Formula & Symmetry & System & Theory & Remark & Result \\
\hline
dissociation step *CH$_3$C → *CH$_3$ + *C on the (10$\bar{1}$5) facet of Ru & - & - & RPBE//rev-vdW-DF2 & - & activation barrier from the adsorbed reactant 1.09 eV \\
HCOOH adsorbed on the bare a-InGaZnO$_4$ surface (a = amorphous) & - & coverage 0.86 per nm², reacted: split into CHO2 (on In and Zn) and H (on O), 1 O-H bond opened & HSE06-D3//r2SCAN+rVV10 & not checked against measurements; one small patch, and a learned potential made the glass; other products may be lower & reactive adsorption energy from the gas (negative if exothermic) -2.23 eV \\
gaseous Ge(OH)(OiPr) & - & name: hydroxo(isopropoxo)germanium & ωB97M-V without VV10//ωB97X-D3(BJ) & not checked against measurements & mean static electronic polarizability 11.7 Å³ \\
the reaction PH3* → PH2* + H* on Si-terminated MnP-type RhSi(011) (axes b < a < c) & - & - & harmonic transition-state theory on RPBE//rev-vdW-DF2 & the barrier may be too low, as DFT didn't follow the whole path & log10 of the forward rate constant in s⁻¹ (200 °C) 8.2; log10 of the forward rate constant in s⁻¹ (300 °C) 9.0; log10 of the forward rate constant in s⁻¹ (400 °C) 9.5; log10 of the backward rate constant in s⁻¹ (300 °C, per site at unit coverages) 6.9; log10 of the reaction probability per collision from the gas (300 °C) -3.0 \\
($\bar{1}$11) facet of monoclinic HfO$_2$ hydroxylated to 2.3 terminal and 2.3 bridging OH sites per nm² & - & band of the O-C stretch of C bonded to Mo and O (the lower in wavenumber of 2 such; one mode per cell) at the reacting site after the step Mo(CO)6 → Mo(CO)5* + CO, simulation cell of 1.3 nm² & DFT-PBEsol & the product may have lower forms & mean length of the stretching bonds 1.172 Å \\
the rock-salt ZrN(001) / hcp Ru(0001) junction & - & listed from the bottom up, matched at 3:5 surface cells, strained by up to 1.1%, each crystal's close-packed rows turned from the last one's by 14° & RPBE & the same calculation in r2SCAN missed its lab check; an idealized interface & work of adhesion (between the lower ZrN and the upper Ru) 1.76 J/m² \\
gaseous RuMeF3 & - & name: trifluoro(methyl)ruthenium & ωB97M-V//ωB97X-D3(BJ) & a ground state's spin is unsure & ground-state spin multiplicity 3 \\
gas-phase reaction Ga(OMe)3 + H2O → Ga(OH)(OMe)2 + MeOH & - & - & transition-state theory on r2SCAN-D4//PBE0-D3(BJ) & not checked against measurements; the saddle lies below the separated products; the reactants first form a complex; the barrier from the reactants' complex may be much higher & log10 of the rate per molecule in s⁻¹ under 100 Pa of the co-reactant (300 °C) 6.4; log10 of the rate per molecule in s⁻¹ under 100 Pa of the co-reactant (400 °C) 5.9 \\
amorphous In-Zn-O with In:Zn = 1:3 & - & O atom (neighbours Zn at 1.95 Å (which has 4 O), Zn at 1.99 Å (5 O), Zn at 2.05 Å (4 O), In at 2.31 Å (5 O); H at 2.22 Å; 2.22 Å from the defect) at interstitial H (charge 0; as H on metal; nearest metals Zn at 1.8 Å, Zn at 2.0 Å, In at 2.3 Å, In at 3.0 Å and Zn at 3.1 Å) & DFT (r2SCAN) & a learned potential made the glass; the structure isn't a minimum in HSE06; this form is never the stable one in HSE06 & net s spin on the atom (in its PAW sphere) 0.006 electrons; net p spin on the atom (in its PAW sphere) 0.138 electrons \\
gas-phase reaction PCl2(hmds) → PCl2 + hmds & - & hmds: bis(trimethylsilyl)amido & a collision-limit estimate on ωB97M(2)//PBE0-D3(BJ) & not checked against measurements & log10 of an upper bound on the high-pressure rate constant in s⁻¹ (200 °C) -19.3; log10 of an upper bound on the high-pressure rate constant in s⁻¹ (300 °C) -12.3; log10 of an upper bound on the high-pressure rate constant in s⁻¹ (400 °C) -7.4 \\
amorphous In-Ga-O with In:Ga = 1:2 & - & 11 non-hydroxyl O atoms (those within 4 Å of the defect) at interstitial H (charge +1; as a hydroxyl; nearest metals Ga at 2.3 Å, In at 2.5 Å, Ga at 2.7 Å, Ga at 2.8 Å and In at 3.1 Å) & DFT (r2SCAN) & not checked against measurements; a learned potential made the glass; without the cell's charged background, about 0.2 eV higher per unit of positive charge & mean initial-state O 1s binding-energy shift (relative to the same atoms without the defect) 0.04 eV \\
reaction AlH(hfac)* → AlH* + hfac* on Al-terminated θ-CuAl2(001) & - & hfac: hexafluoroacetylacetonate & harmonic transition-state theory on r2SCAN+rVV10//rev-vdW-DF2 & the same calculation in rev-vdW-DF2 missed its lab check on barriers; the barrier may be too low, as DFT didn't follow the whole path; DFT didn't follow the whole path & log10 of the forward rate constant in s⁻¹ (200 °C) -1.3; log10 of the forward rate constant in s⁻¹ (300 °C) 1.3; log10 of the forward rate constant in s⁻¹ (400 °C) 3.2 \\
gas-phase reaction PH2(OEt) → PH2(OH) + C2H4 & - & - & transition-state theory on r2SCAN-D4//PBE0-D3(BJ) & not checked against measurements & log10 of the high-pressure rate constant in s⁻¹ (200 °C) -12.3; log10 of the high-pressure rate constant in s⁻¹ (300 °C) -7.7; log10 of the high-pressure rate constant in s⁻¹ (400 °C) -4.4 \\
free pair of neutral molybdenum and cesium atoms & - & ΔE = E$_{pair}$ − ΣE_atom, lowest electronic state identified & scalar-relativistic ωB97M-V & not checked against measurements & interaction energy (0.35 Å apart) 8729.0 eV; interaction energy (0.4 Å apart) 6014.2 eV; interaction energy (0.45 Å apart) 4336.7 eV; interaction energy (0.5 Å apart) 3225.1 eV; interaction energy (0.6 Å apart) 1848.9 eV; interaction energy (0.7 Å apart) 1074.1 eV \\
amorphous 1:1:2 indium-gallium-zinc oxide & - & Zn atom (bonded to 4 O; 2.40 Å from the defect) at an O vacancy (charge 0; the missing O was bonded to 2 In and 2 Zn; nearest metals Zn at 1.7 Å, In at 2.0 Å, In at 2.1 Å, Zn at 2.4 Å and In at 3.2 Å) & DFT (r2SCAN) & not checked against measurements; a learned potential made the glass; with the core hole its sign may differ & initial-state Zn 1s binding-energy shift (relative to its element's mean in the defect-free film) 0.88 eV; initial-state Zn 1s binding-energy shift (relative to the same atom without the defect) 0.25 eV \\
the reaction Rh(CH3CH(CH2)CH3)F* → Rh(CH3CH(CH2)CH3)* + F* on Al/Rh-terminated RhAl(110) & - & - & r2SCAN+rVV10//rev-vdW-DF2 & this method puts whole depositions too far uphill & reaction energy (each species adsorbed separately) -0.22 eV \\
amorphous In-Ga-O with In:Ga = 1:1 & - & O atom (bonded to 1 In and 2 Ga; 2.72 Å from the defect) at interstitial H (charge +1; as a hydroxyl; nearest metals Ga at 2.4 Å, In at 2.7 Å, Ga at 3.0 Å, Ga at 3.0 Å and In at 3.1 Å) & LAK on r2SCAN geometries & such values missed their lab check; a learned potential made the glass & quadrupole coupling C_Q of ¹⁷O 5.41 MHz \\
oxidative attack of aqueous HO$_2$⁻ on the Si–H bond of SiH$_3$-H & - & extra explicit H2O: 3, etchant: 1 mol/L, reaction type: multistep oxidation & LC-ωPBE-D3(BJ)/SMD//B3LYP-D4 & this method missed its lab check & Gibbs energy barrier at 25 °C (largest rise from the reactants or any minimum reached first) 102.9 kJ/mol; log10 of the Eyring rate per bond in s⁻¹ (25 °C, 1 mol/L of etchant) -5.2 \\
otherwise H-passivated 4H-SiC(000$\bar{1}$) surface with bilayer-high steps & - & reaction Si2H6(g) → SiH3* + SiH3* (dissociative adsorption; SiH3 goes to the C atom and SiH3 to the Si atom) at an atom of a step's edge and a top atom bonded to it (bare Si and bare C), surface supercell of 2.62 nm² & r2SCAN+rVV10 & - & Si-C distance at the transition state (a bond that the reaction forms) 2.11 Å; Si-Si distance at the transition state (a bond that the reaction forms) 2.78 Å; Si-Si distance at the transition state (a bond that the reaction breaks) 2.43 Å; lower bound on the transition state's imaginary frequency 207 cm-1 \\
free pair of neutral aluminum and molybdenum atoms & - & lowest-energy state found, zero impact parameter, as a function of c.m. collision energy & scalar-relativistic LDA & not checked against measurements & distance of closest approach (at 1 eV) 1.824 Å; distance of closest approach (at 3 eV) 1.703 Å; distance of closest approach (at 10 eV) 1.499 Å; distance of closest approach (at 30 eV) 1.268 Å; distance of closest approach (at 100 eV) 0.999 Å; distance of closest approach (at 300 eV) 0.741 Å \\
amorphous In-Ga oxide (In:Ga = 1:5) & - & Ga atom (neighbours O at 1.88, 1.88 and 1.90 Å; H at 1.53 Å; nearest metal Ga at 2.93 Å; 1.53 Å from the defect) at interstitial H (charge -1; as H on metal; nearest metals Ga at 1.5 Å, Ga at 2.8 Å, Ga at 3.1 Å, Ga at 3.3 Å and In at 3.4 Å) & r2SCAN ΔSCF & not checked against measurements; a learned potential made the glass; usually not the lowest form at this charge; without the cell's charged background, about 0.2 eV higher per unit of positive charge & core-level Ga 2p binding-energy shift (relative to its element's mean in the defect-free film) -0.64 eV \\
hydroxylated α-cristobalite SiO$_2$(101) (4.9 OH/nm², single silanols) & - & etch step (*O)3Si(CH3) + HF(g) + H2O(g) → (*O)2SiF(CH3) + *OH + H2O(g) (HF breaking the Si-O back bond, with H2O as the proton's relay), in-plane cell area of 1.63 nm² & transition-state theory on RPBE//r2SCAN+rVV10 & r2SCAN+rVV10 missed its lab check on barriers; the products lie above the transition state & log10 of the rate constant of crossing the barrier in s⁻¹ (from the adsorbed state, 25 °C) -21.3; log10 of the rate constant of crossing the barrier in s⁻¹ (from the adsorbed state, 250 °C) -6.8; log10 of the rate constant of crossing the barrier in s⁻¹ (from the adsorbed state, 600 °C) 1.0 \\
gas-phase electron-impact dissociative ionization e + FeI(CO) → Fe(CO)⁺ + I + 2e & - & - & CCSD(T)//ωB97X-D3(BJ) & not checked against measurements & thermochemical threshold energy at 0 K 10.41 eV \\
nickel monosilicide & Pnma & Sn diffusing by the vacancy mechanism, Si sublattice, paired with V_Si, lattice parameters b < a < c & optB86b-vdW on r2SCAN geometries & not checked against measurements & solute-vacancy binding energy (positive if they attract) 0.32 eV \\
beta-Ga2O3 & C2/m & Ti on Ga's site next to a vacancy of Ga, charge 0, spin 1, on the Ga site with 4 O at a mean 1.84 Å and the Ga site with 4 O at a mean 1.84 Å, about C2h symmetry & DD-PBE0 on HSE06 geometries & - & net spin on all the Ga atoms -0.03 electrons; net spin on all the O atoms 2.03 electrons; net spin on all the Ti atoms 0.00 electrons \\
clean Rh(111) & - & Si atom (in C2H6ClSi; bonded to 2 C and Cl, and to Rh of the surface) of reacted SiMe2Cl2 (split into C2H6ClSi (on Rh) and Cl (on Rh)), at a coverage of 1.01/nm² & PBEsol ΔSCF on r2SCAN+rVV10 geometries & not checked against measurements; other products may be lower & core-level Si 2p3/2 binding-energy shift (relative to Si bonded to 2 C and 2 Cl in gaseous SiMe2Cl2, after adding the adsorbate-free surface's work function) -2.71 eV \\
otherwise H-covered Si(110) & - & reaction SiH4(g) → SiH3* + H* (dissociative adsorption) at two bonded surface atoms (bare Ge and bare Ge), 1.25 nm² cell & transition-state theory on RPBE//r2SCAN+rVV10 & r2SCAN+rVV10 missed its lab check on barriers & log10 of the rate of crossing the barrier in s⁻¹ (from the gas at 1 Torr, per free site, 400 °C) -4.8; log10 of the rate of crossing the barrier in s⁻¹ (from the gas at 1 Torr, per free site, 600 °C) -3.0; log10 of the rate of crossing the barrier in s⁻¹ (from the gas at 1 Torr, per free site, 800 °C) -1.9; log10 of the rate of crossing the barrier in s⁻¹ (from the gas at 1 Torr, per free site, 1000 °C) -1.0 \\
free pair of neutral magnesium and gold atoms & - & ΔE = E$_{pair}$ − ΣE_atom, lowest electronic state identified & scalar-relativistic CCSD(T) & not checked against measurements & interaction energy (1.2 Å apart) 49.60 eV; interaction energy (1.3 Å apart) 31.88 eV; interaction energy (1.4 Å apart) 20.41 eV; interaction energy (1.5 Å apart) 12.89 eV; interaction energy (1.6 Å apart) 7.879 eV; interaction energy (1.8 Å apart) 2.239 eV \\
the aqueous oxidation of the Si-Si bond of SiH2(OH)-SiH3 (a cluster model of silicon) by H2O2 & - & 3 further explicit waters, etchant at 1 mol/L, multistep oxidation & r2SCAN-D4/SMD//B3LYP-D4 & this method missed its lab check & Gibbs energy barrier at 25 °C (largest rise from the reactants or any minimum reached first) 58.1 kJ/mol; log10 of the Eyring rate per bond in s⁻¹ (25 °C, 1 mol/L of etchant) 2.6 \\
near-interface oxygen vacancy in a-HfO$_2$/a-In$_3$GaZn$_2$O$_8$ & - & 2.0 Å into the amorphous HfO2 from interface 1, total charge +1, reaction: H in the O vacancy → the vacancy + H on a nearby anion & r2SCAN + harmonic transition-state theory & one path at one site in one model; may include a change elsewhere in the stack; the products have a lower arrangement; only H's modes are counted; no tunnelling; not checked against measurements & kinetic isotope effect on the reverse rate, hydrogen over deuterium (at 125 °C) 4.6; kinetic isotope effect on the reverse rate, hydrogen over deuterium (at 400 °C) 2.6 \\
c-boron nitride & - & N-on-B antisite defect, charge +2, atom: N with 4 N at 1.52 Å, part of the defect & r2SCAN ΔSCF & such values missed their lab check & core-level N 1s binding-energy shift (relative to the perfect crystal) 8.11 eV; initial-state part of the N 1s shift (relative to the perfect crystal) 9.20 eV; final-state (screening) part of the N 1s shift (relative to the perfect crystal) -1.09 eV \\
La–Al co-doped polar o-phase HfO$_2$ (Pca2_1) with La on 6.25% and Al on 6.25% of cation sites, compensated by vacancies on 3.12% of O sites & - & fully relaxed, single Hf$_{28}$La$_2$Al$_2$O$_{62}$ SQS & DFT (LDA) & not checked against measurements; the polar phase is strongly distorted & mean optical permittivity 5.00 \\